Simulation summary

We ran r²SCAN on MnN12Zr23 (No. 25) (non-spin-polarized) and found that its E_form is -1.29 eV atom⁻¹.